DFT results

A Mg-on-Ga substitution complexed with the H interstitial in gallium(III) arsenide (GaAs) (defect charge 0, Cs point symmetry) was studied in HSE06 at r²SCAN's lattice (remark: the cell may be too small), where its H–As bond length at the defect (64-site supercell, single k-point) equals 1.525 Å and its Mg–H bond length at the defect (64-site supercell, single k-point) equals 1.915 Å.